Simulation summary

PtH₄ (space group I4₁md, no. 109) was studied in PET-OMAD-S (machine-learned potential), where its min. optical phonon freq. at Γ (imag. as negative) equals 60.70 cm^-1.
SnMoS₄ (space group P6̄m2, no. 187) was studied in DFT-LDA (remark: doubtful: the gap is so narrow that the bands may be crossed or inverted), where its calculated smallest valence-to-conduction band gap at the same k-point equals 1.149 eV.
In the lab, unstrained GaN (zincblende, F-43m) shows a static permittivity of 9.4 (300 K). zinc-blende GaN (space group F-43m) (+2.4% biaxial strain in the (001) plane, other dimensions held) was studied in PBE+D3(BJ)-ATM (remark: doubtful), where its static dielectric constant equals 11.6.
ZnCdGa₄O₈ (space group F4̄3m, no. 216) was studied in MACE-MPA-0 (machine-learned potential), where its Hill-averaged shear modulus G_H equals 60.18 GPa, its aggregate Young's modulus Y (VRH) equals 160.2 GPa, its second-order elastic constant C11 equals 203.8 GPa, its second-order elastic constant C12 equals 135.1 GPa, its second-order elastic constant C44 equals 87.61 GPa and its ν_H equals 0.331.
Within SCAN, W₂Ta₂Ge₃Si₅ (space group Pm, no. 6) is found to have a ΔH_f of -0.20 eV per atom.
Within MACE-MPA-0 (machine-learned potential), rhombohedral LaAlO3 (space group R-3c) (+2.25% uniaxial strain along [11-20], other dimensions held) is found to have a min. optical phonon freq. at Γ (imag. as negative) of 33.98 cm^-1.
Sr₂RuSnO₆ (space group P4/mmm, no. 123) (at 5 GPa) was studied in SevenNet-l3i5 (machine-learned potential), where its cell volume per atom equals 12.9 Å^3/atom.
Within PBEsol+U, ScBi2FeO6 (space group R3) (+2.25% biaxial strain in the (0001) plane) (remark: not the ground state) is found to have a largest local magnetic moment (spin contribution) of 4.236 μ_B.
Within DFT (PBE), Cd₂SiO₄ (space group I4/mmm, no. 139) (on the lattice of Mg2SiO4) is found to have a mean distance to the closest neighbouring atom of 1.821 angstrom and a Cd-site bond distance averaged over the first neighbor shell of 2.050 angstrom.
WSTe (space group P-3m1) was studied in PBE+D3(BJ), where its unit-cell edge length a equals 3.321 angstrom, its length of lattice vector c equals 12.98 angstrom, its ρ_calc equals 9.203 g/cm^3 and its mean distance to the closest neighbouring atom equals 2.523 angstrom.
Within DFT (PBE), Sc₃Tl (space group Pm3̄m, no. 221) is found to have a DOS near E_F (about ±0.2 eV) of 2.023 states/eV per atom, a ⟨v_F⟩ of 1.555 10⁵ m/s, a Hill-averaged shear modulus G_H of 27.53 GPa, an aggregate Young's modulus Y (VRH) of 71.60 GPa, a second-order elastic constant C11 of 88.73 GPa and a second-order elastic constant C12 of 45.26 GPa.
SnSi₁₁ (space group C222, no. 21) (on the lattice of GeSi11) was studied in DFT-LDA, where its DOS near E_F (about ±0.4 eV) equals 0.356 states/eV per atom.
MoNb₄N₅ (space group Immm, no. 71) was studied in PBE+SOC (remark: doubtful: it includes the strain energy of another functional's geometry), where its ΔH_f equals -0.99 eV per atom.
Within SevenNet-0 (machine-learned potential), K3TaNb2O9 (space group P4mm) is found to have a ΔH_f of -2.55 eV per atom.
Within DFT (r2SCAN), ordered Ge₀.₂₅Si₀.₇₅O₂ (space group P2/m, no. 10) is found to have a cell volume per atom of 8.2 Å^3/atom.
In₄TeSeS₂ (space group P3m1, no. 156) (+3% biaxial strain in the (0001) plane, other dimensions held) was studied in MACE-MPA-0+D3(BJ) (machine-learned potential), where its strain-induced change in total energy equals 12.96 meV/atom and its ⟨σ_∥⟩ (tension positive) equals 2.155 GPa.